Computed values

a single Sb adatom on Cu(100) | GGA-PBEsol (remark: the same calculation in r2SCAN+rVV10 missed its lab check on barriers) | activation energy for adatom hopping along the easiest direction: 0.695 eV | barrier for replacement of a surface-layer atom by the adatom (exchange process): 0.970 eV